crystal, system, method, remark, lowest eigenvalue of ε(0), intermediate principal static dielectric constant, static relative permittivity ε_r (maximum principal value)
rutile-phase TiO2 with 1 substitutional Si on the Ti sublattice per 8-formula-unit supercell, "coherent (101) epitaxy on SnO2, film symmetry P1, undistorted rutile basis, one domain at 0 K with the strain frozen", PBEsol, "the same calculation in r2SCAN+rVV10 missed its lab check; the cell is polar, so this may be a frozen ferroelectric's response; undoped rutile TiO2 comes out much too soft", 45.0, 65.3, 92.9
perovskite polymorph of CaTiO3, "(001) film clamped to the lattice of LaNiO3, space group P21/m, pseudocubic axes a ≤ b, single domain at 0 K and fixed strain", LDA, the same calculation in r2SCAN+rVV10 missed its lab check; functionals disagree over twofold along one direction; r2SCAN+rVV10 overestimates undoped CaTiO3's permittivity, 147, 160, 231
rutile-phase TiO2 with 1 substitutional Si on the Ti sublattice per 16-formula-unit supercell, "stress-free, space group Fmm2, the ideal rutile cell's axes a ≤ b, single domain at 0 K and fixed strain", PBEsol, "the same calculation in r2SCAN+rVV10 missed its lab check; a very soft mode makes the permittivity uncertain along one axis; functionals disagree on whether it's polar; the cell is polar, so this may be a frozen ferroelectric's response; undoped rutile TiO2 comes out much too soft", 167, 181, 540
rutile-phase TiO2 with 1 substitutional Ge on the Ti sublattice per 8-formula-unit supercell, "(110) film coherently strained to IrO2, space group Cm, ideal rutile axes with a ≤ b, single domain, constant strain, T = 0 K", r2SCAN+rVV10 with PBEsol's Born charges and ε∞, "this method missed its lab check; for one orientation of the dopants; the cell is polar, so this may be a frozen ferroelectric's response; undoped rutile TiO2 comes out much too soft", 125, 135, 178
rutile TiO2 supercell (16 formula units) containing 1 oxygen vacancy and 2 Al substituting for Ti, "lowest arrangement found, (110) film strained 50% of the way to the lattice of SnO2, space group Cm, the ideal rutile cell's axes a ≤ b, single domain at 0 K and fixed strain", PBEsol, "the same calculation in r2SCAN+rVV10 missed its lab check; the rutile cell can't hold a distortion that may lower it; for one orientation of the dopants; the cell is polar, so this may be a frozen ferroelectric's response; undoped rutile TiO2 comes out much too soft", 42.4, 114, 192
"(Sc, F) co-substituted perovskite SrHfO3 (1 Sc on Hf sites and 1 F on O sites per 8 formula units)", "stress-free P1 cell, most stable ordering found, pseudocubic frame with a ≤ b ≤ c, single-domain state at 0 K, strain held fixed", r2SCAN+rVV10 with PBEsol's Born charges and ε∞, this method missed its lab check, 23.1, 26.2, 27.5
perovskite polymorph of LaAlO3, "(001) film at +2% biaxial strain, space group Imma, pseudocubic axes a ≤ b, single domain at 0 K and fixed strain", LDA, not checked against measurements, 23.5, 26.6, 34.3
perovskite SrTiO3 with 2 Sc for Ti and 1 O vacancy in 8 formula units, "lowest arrangement found, stress-free, space group Pm, pseudocubic axes a ≤ b ≤ c, single domain at 0 K and fixed strain", LDA, "the same calculation in r2SCAN+rVV10 missed its lab check; a very soft mode makes the permittivity uncertain along one axis; the cell is polar, so this may be a frozen ferroelectric's response; its symmetry isn't settled; omits the quantum motion that keeps real SrTiO3 non-polar", 60.4, 162, 610
(110) rs-MgO/rs-BeO SL, "1 and 1 cation planes in turn, stress-free, space group P21, pseudocubic axes a ≤ b, single domain at 0 K and fixed strain", LDA, "not checked against measurements; the rock-salt cell is probably only metastable; r2SCAN+rVV10 misses the rise in permittivity seen in real (Be,Mg)O films", 6.82, 8.05, 8.21
rutile-phase TiO2 with 4 substitutional Te on the Ti sublattice per 8-formula-unit supercell, "one quasi-random cell, stress-free, space group P1, the ideal rutile cell's axes a ≤ b, single domain at 0 K and fixed strain", PBEsol, "the same calculation in r2SCAN+rVV10 missed its lab check; functionals give different forms of the rutile cell; the cell is polar, so this may be a frozen ferroelectric's response; undoped rutile TiO2 comes out much too soft", 21.4, 38.1, 51.8
(001)-oriented TiO2/SiO2 superlattice in the rutile structure, "1 and 3 cation planes in turn, stress-free, space group Cmmm, the ideal rutile cell's axes a ≤ b, single domain at 0 K and fixed strain", PBEsol, the same calculation in r2SCAN+rVV10 missed its lab check; undoped rutile TiO2 comes out much too soft, 16.6, 20.8, 34.5
Sr-site-substituted SrTiO3 in the perovskite structure (1 Ca per 8 f.u.), "unstressed P-4m2 cell, pseudocubic setting a ≤ b ≤ c, monodomain, constant strain, 0 K", LDA, the same calculation in r2SCAN+rVV10 missed its lab check; functionals disagree on whether it's polar; omits the quantum motion that keeps real SrTiO3 non-polar, 345, 1000, 1000
rutile-phase TiO2 with 1 substitutional Sn on the Ti sublattice per 8-formula-unit supercell, "(110) film coherently strained to MoO2, space group Cm, ideal rutile axes with a ≤ b, single domain, constant strain, T = 0 K", PBEsol, "the same calculation in r2SCAN+rVV10 missed its lab check; the cell is polar, so this may be a frozen ferroelectric's response; undoped rutile TiO2 comes out much too soft", 27.6, 74.9, 98.2
perovskite GdScO3, "(001) film at -1% biaxial strain, space group P21/m, pseudocubic axes a ≤ b, single domain at 0 K and fixed strain", r2SCAN+rVV10 with PBEsol's Born charges and ε∞, not checked against measurements, 20.6, 25.4, 26.0
perovskite polymorph of CaHfO3, "single-domain Pnma film, (110) epitaxy, isotropic in-plane strain +2%, pseudocubic b ≥ a, lattice vectors held fixed, 0 K", LDA, not checked against measurements, 23.6, 25.0, 57.2
anatase TiO2 with 2 Al for Ti and 1 O vacancy in 8 formula units, "lowest arrangement found, stress-free, space group P-1, the ideal anatase cell's axes a ≤ b, single domain at 0 K and fixed strain", PBEsol, the same calculation in r2SCAN+rVV10 missed its lab check; the anatase cell is partly reconstructed; a lower form of the anatase cell exists, 14.4, 19.8, 24.2
anatase TiO2 with 4 Al for Ti and 2 O vacancies in 12 formula units, "one quasi-random cell, stress-free, space group P1, the ideal anatase cell's axes a ≤ b, single domain at 0 K and fixed strain", r2SCAN+rVV10 with PBEsol's Born charges and ε∞, this method missed its lab check, 12.8, 14.5, 17.6
RP Ca2HfO4, "(001) film at +2% biaxial strain, space group Pbca, the ideal Ruddlesden-Popper cell's axes a ≤ b, single domain at 0 K and fixed strain", LDA, not checked against measurements, 13.2, 23.0, 23.9
rutile-phase TiO2 with 1 substitutional Ge on the Ti sublattice per 8-formula-unit supercell, "coherent (101) epitaxy on SnO2, film symmetry P1, undistorted rutile basis, one domain at 0 K with the strain frozen", r2SCAN+rVV10 with PBEsol's Born charges and ε∞, "this method missed its lab check; the cell is polar, so this may be a frozen ferroelectric's response; undoped rutile TiO2 comes out much too soft", 55.3, 61.7, 87.6
rutile TiO2 with 1 Ti replaced by Sc and 1 by Ta in a supercell of 8 formula units, "most stable configuration found, fully relaxed cell, monoclinic Cm, parent rutile axes with a ≤ b, monodomain, constant strain, T = 0 K", r2SCAN+rVV10 with PBEsol's Born charges and ε∞, "this method missed its lab check; a very soft mode makes the permittivity uncertain along one axis; functionals give different space groups; the cell is polar, so this may be a frozen ferroelectric's response; undoped rutile TiO2 comes out much too soft", 118, 150, 920
perovskite polymorph of KTaO3, "(001) film at +1% biaxial strain, space group Amm2, pseudocubic axes a ≤ b, single domain at 0 K and fixed strain", PBEsol, "the same calculation in r2SCAN+rVV10 missed its lab check; the cell is polar, so this may be a frozen ferroelectric's response; the soft mode is very sensitive to the pseudopotentials", 82.4, 93.5, 115
perovskite SrZrO3, "(001) film at +2% biaxial strain, space group Pnma, pseudocubic axes a ≤ b, single domain at 0 K and fixed strain", PBEsol, not checked against measurements, 34.6, 46.9, 61.5
rutile TiO2 codoped with 1 Al_Ti and 1 F_O per 8 f.u., "pseudomorphic (101) film on RuO2, lowest-energy arrangement identified, space group P1, parent rutile axes, single-domain constant-strain response at 0 K", LDA, the same calculation in r2SCAN+rVV10 missed its lab check; for one orientation of the dopants; undoped rutile TiO2 comes out much too soft, 62.5, 92.6, 103
rutile TiO2 with 1 Be for Ti and 2 F for O in 8 formula units, "lowest arrangement found, stress-free, space group Cm, the ideal rutile cell's axes a ≤ b, single domain at 0 K and fixed strain", r2SCAN+rVV10 with PBEsol's Born charges and ε∞, "this method missed its lab check; the cell is polar, so this may be a frozen ferroelectric's response; undoped rutile TiO2 comes out much too soft", 63.7, 84.8, 88.3
perovskite-type SrTiO3/SrHfO3 superlattice with (110) interfaces, "1 and 1 cation planes in turn, stress-free, space group P21, pseudocubic axes a ≤ b, single domain at 0 K and fixed strain", PBEsol, "the same calculation in r2SCAN+rVV10 missed its lab check; the cell is polar, so this may be a frozen ferroelectric's response; omits the quantum motion that keeps real SrTiO3 non-polar", 26.3, 42.1, 56.0
"(La, Al) co-substituted perovskite SrTiO3 (1 La on Sr sites and 1 Al on Ti sites per 4 formula units)", "minimum-energy arrangement among those tried, (110) film, biaxial in-plane strain = 0%, P1, pseudocubic coordinates with a ≤ b, monodomain, strain clamped, T = 0 K", PBEsol, "the same calculation in r2SCAN+rVV10 missed its lab check; for one orientation of the dopants; the cell is polar, so this may be a frozen ferroelectric's response; omits the quantum motion that keeps real SrTiO3 non-polar", 59.0, 105, 161
Be-substituted rocksalt MgO (4 Be_Mg per 16-f.u. cell), "one quasi-random cell, (111) film at -1% biaxial strain, space group P1, pseudocubic axes a ≤ b ≤ c, single domain at 0 K and fixed strain", r2SCAN+rVV10 with PBEsol's Born charges and ε∞, "this method missed its lab check; for one orientation of the dopants; r2SCAN+rVV10 misses the rise in permittivity seen in real (Be,Mg)O films", 8.46, 8.87, 11.0
RP Ba3Ti2O7, "(001) layer, -2% equibiaxial strain, I4/mmm monodomain, Ruddlesden-Popper aristotype axes a ≤ b, constant-strain conditions at 0 K", PBEsol, the same calculation in r2SCAN+rVV10 missed its lab check, 35.9, 191, 202
"(Y, Al) co-substituted perovskite CaTiO3 (6 Y on Ca sites and 6 Al on Ti sites per 8 formula units)", "one quasi-random cell, stress-free, space group Pm, pseudocubic axes a ≤ b ≤ c, single domain at 0 K and fixed strain", PBEsol, the same calculation in r2SCAN+rVV10 missed its lab check; the perovskite cell's tilts and polarity may come from its cation order; r2SCAN+rVV10 overestimates undoped CaTiO3's permittivity, 19.7, 22.2, 25.5
perovskite polymorph of BaZrO3, "(110) film at +2% biaxial strain, space group Ibam, pseudocubic axes a ≤ b, single domain at 0 K and fixed strain", PBEsol, not checked against measurements, 52.1, 78.9, 95.9
rutile TiO2 supercell (8 formula units) containing 1 oxygen vacancy and 2 Al substituting for Ti, "lowest-energy config. found, (110) film strained to match MoO2, s.g. P1, ideal rutile axes a ≤ b, monodomain, 0 K, const. strain", LDA, "the same calculation in r2SCAN+rVV10 missed its lab check; the cell is polar, so this may be a frozen ferroelectric's response; undoped rutile TiO2 comes out much too soft", 29.0, 55.7, 62.5
anatase TiO2 with 2 In for Ti and 2 Cl for O in 8 formula units, "lowest arrangement found, stress-free, space group Cm, the ideal anatase cell's axes a ≤ b, single domain at 0 K and fixed strain", r2SCAN+rVV10 with PBEsol's Born charges and ε∞, this method missed its lab check; the anatase cell is probably only metastable, 12.0, 17.9, 19.9